Calculations on a neutral vacant Pt site in PtCu [P4/mmm] with r2SCAN with the RPA's correction yield an energy of a vacancy of Pt with the RPA's correction of 1.52 eV. With r2SCAN with the RPA's correction, we obtain for a neutral vacant Pt site in MoPt2-type WPt2 an energy of a vacancy of Pt with the RPA's correction of 2.77 eV.